Computed values

We ran r2SCAN on Sc₄GeSe₃ (Cmmm, No. 65) and found that its interband contribution to ε_2 at 3 eV is 6.9 and its interband contribution to ε_2 at 5 eV is 8.1.
When ordered CaGa₀.₅Al₃.₅ (P4mm, No. 99) is calculated with r2SCAN, the interband contribution to ε_2 at 0.5 eV is 28, the interband contribution to ε_2 at 0.75 eV is 18, the interband contribution to ε_2 at 1 eV is 20, the interband contribution to ε_2 at 1.25 eV is 24, the interband contribution to ε_2 at 1.5 eV is 21 and the interband contribution to ε_2 at 2 eV is 34.
When Fe5Co3 (Immm) is calculated with r2SCAN, the interband contribution to ε_2 at 3 eV is 19 and the interband contribution to ε_2 at 5 eV is 4.8.
When BaRh₂Ga₂ (Fddd, No. 70) is calculated with r2SCAN, the interband contribution to ε_2 at 0.5 eV is 56, the interband contribution to ε_2 at 0.75 eV is 43, the interband contribution to ε_2 at 1 eV is 28, the interband contribution to ε_2 at 1.25 eV is 23, the interband contribution to ε_2 at 1.5 eV is 24 and the interband contribution to ε_2 at 2 eV is 20.
We ran r2SCAN on ScPdGe (P6̄m2, No. 187) and found that its interband contribution to ε_2 at 0.5 eV is 15, its interband contribution to ε_2 at 0.75 eV is 6.2, its interband contribution to ε_2 at 1 eV is 20, its interband contribution to ε_2 at 1.25 eV is 20, its interband contribution to ε_2 at 1.5 eV is 19 and its interband contribution to ε_2 at 2 eV is 24.
We ran r2SCAN on Mn2NiSi (I-4m2) and found that its interband contribution to ε_2 at 0.5 eV is 31, its interband contribution to ε_2 at 0.75 eV is 31, its interband contribution to ε_2 at 1 eV is 31, its interband contribution to ε_2 at 1.25 eV is 30, its interband contribution to ε_2 at 1.5 eV is 26 and its interband contribution to ε_2 at 2 eV is 21.
When PdPt₃Ga₂ (Pmc2₁, No. 26) is calculated with r2SCAN, the interband contribution to ε_2 at 3 eV is 12 and the interband contribution to ε_2 at 5 eV is 7.0.
When Y2Sc (I4/mmm) is calculated with r2SCAN, the interband contribution to ε_2 at 3 eV is 9.8 and the interband contribution to ε_2 at 5 eV is 4.3.
When Ta₁₁W (Cmmm, No. 65) is calculated with r2SCAN, the interband contribution to ε_2 at 0.5 eV is 54, the interband contribution to ε_2 at 0.75 eV is 17, the interband contribution to ε_2 at 1 eV is 9.5, the interband contribution to ε_2 at 1.25 eV is 8.1, the interband contribution to ε_2 at 1.5 eV is 7.5 and the interband contribution to ε_2 at 2 eV is 7.7.
When Yb₂IrGe₂ (C2/m, No. 12) is calculated with r2SCAN, the interband contribution to ε_2 at 3 eV is 11 and the interband contribution to ε_2 at 5 eV is 7.9.
When BaAuGaGe₂ (I4̄m2, No. 119) is calculated with r2SCAN, the interband contribution to ε_2 at 3 eV is 15 and the interband contribution to ε_2 at 5 eV is 6.8.
When CaYIn (P6₃/mmc, No. 194) is calculated with r2SCAN, the interband contribution to ε_2 at 3 eV is 10 and the interband contribution to ε_2 at 5 eV is 5.8.
We ran r2SCAN on HfAu₅ (C2/m, No. 12) and found that its interband contribution to ε_2 at 0.5 eV is 37, its interband contribution to ε_2 at 0.75 eV is 34, its interband contribution to ε_2 at 1 eV is 28, its interband contribution to ε_2 at 1.25 eV is 24, its interband contribution to ε_2 at 1.5 eV is 17 and its interband contribution to ε_2 at 2 eV is 15.
We ran r2SCAN on Y4Pt2Zn (R-3m) and found that its interband contribution to ε_2 at 0.5 eV is 77, its interband contribution to ε_2 at 0.75 eV is 60, its interband contribution to ε_2 at 1 eV is 32, its interband contribution to ε_2 at 1.25 eV is 23, its interband contribution to ε_2 at 1.5 eV is 15 and its interband contribution to ε_2 at 2 eV is 8.5.
We ran r2SCAN on Cu₆AlSn (Pmm2, No. 25) and found that its interband contribution to ε_2 at 0.5 eV is 66, its interband contribution to ε_2 at 0.75 eV is 21, its interband contribution to ε_2 at 1 eV is 8.8, its interband contribution to ε_2 at 1.25 eV is 4.9, its interband contribution to ε_2 at 1.5 eV is 3.4 and its interband contribution to ε_2 at 2 eV is 3.4.
When HfNiPtZn (I-4m2) is calculated with r2SCAN, the interband contribution to ε_2 at 0.5 eV is 56, the interband contribution to ε_2 at 0.75 eV is 42, the interband contribution to ε_2 at 1 eV is 38, the interband contribution to ε_2 at 1.25 eV is 30, the interband contribution to ε_2 at 1.5 eV is 29 and the interband contribution to ε_2 at 2 eV is 26.
When La₂Ag₆Al₉ (P6/mmm, No. 191) is calculated with r2SCAN, the interband contribution to ε_2 at 0.5 eV is 67, the interband contribution to ε_2 at 0.75 eV is 54, the interband contribution to ε_2 at 1 eV is 44, the interband contribution to ε_2 at 1.25 eV is 34, the interband contribution to ε_2 at 1.5 eV is 26 and the interband contribution to ε_2 at 2 eV is 23.
We ran r2SCAN on Ti₂Mn₃Al (P6₃/mmc, No. 194) and found that its interband contribution to ε_2 at 3 eV is 17 and its interband contribution to ε_2 at 5 eV is 7.3.
We ran r2SCAN+rVV10 on TiSnSe₄ (P2/m, No. 10) and found that its interband contribution to ε_2 at 3 eV is 5.1 and its interband contribution to ε_2 at 5 eV is 8.6.
We ran r2SCAN on ordered ScIn₀.₇₅Al₀.₂₅ (P4/mmm, No. 123) and found that its interband contribution to ε_2 at 0.5 eV is 43, its interband contribution to ε_2 at 0.75 eV is 33, its interband contribution to ε_2 at 1 eV is 26, its interband contribution to ε_2 at 1.25 eV is 16, its interband contribution to ε_2 at 1.5 eV is 17 and its interband contribution to ε_2 at 2 eV is 16.
We ran r2SCAN on Ba₂Ta₅O₉ (P4/mmm, No. 123) and found that its interband contribution to ε_2 at 3 eV is 5.0 and its interband contribution to ε_2 at 5 eV is 2.8.
We ran r2SCAN on SrCa₂Au₂ (P4/mbm, No. 127) and found that its interband contribution to ε_2 at 3 eV is 3.7 and its interband contribution to ε_2 at 5 eV is 4.0.
When Ca₈Pt₂Sb (C2/m, No. 12) is calculated with r2SCAN, the interband contribution to ε_2 at 0.5 eV is 36, the interband contribution to ε_2 at 0.75 eV is 36, the interband contribution to ε_2 at 1 eV is 27, the interband contribution to ε_2 at 1.25 eV is 22, the interband contribution to ε_2 at 1.5 eV is 18 and the interband contribution to ε_2 at 2 eV is 9.6.
We ran r2SCAN on Y₃Al₄Ge₂ (C2/m, No. 12) and found that its interband contribution to ε_2 at 0.5 eV is 22, its interband contribution to ε_2 at 0.75 eV is 18, its interband contribution to ε_2 at 1 eV is 22, its interband contribution to ε_2 at 1.25 eV is 28, its interband contribution to ε_2 at 1.5 eV is 29 and its interband contribution to ε_2 at 2 eV is 24.
We ran r2SCAN on SrCo₂Si (R3̄m, No. 166) and found that its interband contribution to ε_2 at 0.5 eV is 9.2, its interband contribution to ε_2 at 0.75 eV is 7.9, its interband contribution to ε_2 at 1 eV is 11, its interband contribution to ε_2 at 1.25 eV is 10, its interband contribution to ε_2 at 1.5 eV is 13 and its interband contribution to ε_2 at 2 eV is 13.
We ran r2SCAN on LaSc₃Fe (Pm3̄m, No. 221) and found that its interband contribution to ε_2 at 0.5 eV is 65, its interband contribution to ε_2 at 0.75 eV is 26, its interband contribution to ε_2 at 1 eV is 19, its interband contribution to ε_2 at 1.25 eV is 19, its interband contribution to ε_2 at 1.5 eV is 19 and its interband contribution to ε_2 at 2 eV is 25.
When CaCu₁₀In (Pmmm, No. 47) is calculated with r2SCAN, the interband contribution to ε_2 at 3 eV is 7.8 and the interband contribution to ε_2 at 5 eV is 4.4.
When La₂Ir₄GaAs₃ (P4̄m2, No. 115) is calculated with r2SCAN, the interband contribution to ε_2 at 0.5 eV is 35, the interband contribution to ε_2 at 0.75 eV is 31, the interband contribution to ε_2 at 1 eV is 23, the interband contribution to ε_2 at 1.25 eV is 22, the interband contribution to ε_2 at 1.5 eV is 18 and the interband contribution to ε_2 at 2 eV is 15.
When Ta4Nb5In (P4/mmm) is calculated with r2SCAN, the interband contribution to ε_2 at 0.5 eV is 104, the interband contribution to ε_2 at 0.75 eV is 70, the interband contribution to ε_2 at 1 eV is 52, the interband contribution to ε_2 at 1.25 eV is 36, the interband contribution to ε_2 at 1.5 eV is 24 and the interband contribution to ε_2 at 2 eV is 18.
We ran r2SCAN on CrN (P63/mmc) and found that its interband contribution to ε_2 at 3 eV is 12 and its interband contribution to ε_2 at 5 eV is 12.
We ran r2SCAN on CuAgGa (C2/m, No. 12) and found that its interband contribution to ε_2 at 0.5 eV is 58, its interband contribution to ε_2 at 0.75 eV is 51, its interband contribution to ε_2 at 1 eV is 42, its interband contribution to ε_2 at 1.25 eV is 26, its interband contribution to ε_2 at 1.5 eV is 19 and its interband contribution to ε_2 at 2 eV is 15.
We ran r2SCAN on Hf₂RhPt (Pmc2₁, No. 26) and found that its interband contribution to ε_2 at 3 eV is 17 and its interband contribution to ε_2 at 5 eV is 12.